Calculated properties

Within r²SCAN, Gd6AuBi2 in P-62m is found to have a net spin moment of 5.34 μ_B/atom.